Calculated properties

a freestanding ZrO2 membrane with (101) faces and 5 cation layers, derived from the tetragonal P42/nmc polymorph (indices referred to a 3.6 × 3.6 × 5.2 Å cell, 4 O adsorbed as peroxide per 45 Å² surface cell on each side) was studied in r2SCAN+rVV10 (remark: not checked against measurements), where its magnitude of the in-plane cation off-centering relative to the anions at the slab center equals 0.026 Å and its absolute value of the out-of-plane polar displacement u_OOP (cations relative to anions, slab centre) equals 0.001 Å. Within r2SCAN+rVV10, a freestanding HfO2 membrane with (110) faces and 6 cation layers, derived from the tetragonal P42/nmc polymorph (indices referred to a 3.6 × 3.6 × 5.2 Å cell, 1 O adsorbed as peroxide per 26 Å² surface cell on each side) (remark: not checked against measurements; it may have no barrier to the lower form; only metastable) is found to have a magnitude of the in-plane cation off-centering relative to the anions at the slab center of 0.047 Å and an absolute value of the out-of-plane polar displacement u_OOP (cations relative to anions, slab centre) of 0.000 Å. Within r2SCAN+rVV10, an M-phase (P21/c) Hf0.5Zr0.5O2 (110) film with 3 layers of metal ions and vacuum on both sides (Hf/Zr/Hf/Zr plane sequence, bare faces) (remark: not checked against measurements; it may have no barrier to the lower form; only metastable) is found to have a magnitude of the in-plane cation off-centering relative to the anions at the slab center of 0.060 Å and an absolute value of the out-of-plane polar displacement u_OOP (cations relative to anions, slab centre) of 0.065 Å. a free-standing (100) film of 3 cation layers cut from body-centred tetragonal (P42/mnm) GaN (indexed on a 5.5 × 5.5 × 3.2 Å cell, bare) was studied in r2SCAN+rVV10 (remark: not checked against measurements), where its magnitude of the in-plane cation off-centering relative to the anions at the slab center equals 0.021 Å and its absolute value of the out-of-plane polar displacement u_OOP (cations relative to anions, slab centre) equals 0.000 Å. Within r2SCAN+rVV10, a substrate-free TiO2 film (tetragonal rutile, P42/mnm) with (100) orientation and 6 layers of cations (2×2 in-plane cell, uptake of 5 H2O per face per 54 Å²) (remark: not checked against measurements) is found to have a magnitude of the in-plane cation off-centering relative to the anions at the slab center of 0.072 Å and an absolute value of the out-of-plane polar displacement u_OOP (cations relative to anions, slab centre) of 0.000 Å.